| formula | space group | functional | remark | formation enthalpy [eV/atom] |
|---|---|---|---|---|
| Pd3Al | P4/mbm, tetragonal | LDA | doubtful: it includes the strain energy of another functional's geometry | -0.65 |
| Sr2IrPtGe6 | Amm2, orthorhombic | r2SCAN | - | -0.62 |
| Ta2TiRh9 | P-3m1, trigonal | r2SCAN+rVV10 | - | -0.67 |
| GaAl2N3 | Immm, orthorhombic | SG4 | - | -0.89 |
| Ba2RuH6 | Fm-3m, cubic | revTPSS | - | -0.55 |
| K2Ba2GaBO6 | Cm, monoclinic | r2SCAN | - | -2.37 |
| SrCo2Sn2 | I4/mmm, tetragonal | PBEsol | - | -0.21 |
| GaClBrI | P21/m, monoclinic | PET-MAD-S 1.6+D3(BJ) (machine-learned potential) | - | -1.03 |
| MgZn4SeS2Te2 | Cm, monoclinic | SevenNet-0 (machine-learned potential) | - | -0.74 |
| Cu3GeN | Pm-3m, cubic | WC | - | 0.31 |
| YCuIn | C2/m, monoclinic | vdW-DF2 | - | -0.32 |
| CaCd2PdPt | Cmcm, orthorhombic | r2SCAN+rVV10 | - | -0.52 |
| CsIrTe2 | P63/mmc, hexagonal | vdW-DF3-opt2 | - | -0.48 |
| Al3BN2As2 | Cm, monoclinic | optB88-vdW | doubtful: it includes the strain energy of another functional's geometry | -0.66 |
| MgCd2Ti3Ru3Ir3 | Imm2 | r2SCAN | - | -0.42 |
| KSnAlF6 | P1, triclinic | AM05 | doubtful: it includes the strain energy of another functional's geometry | -2.88 |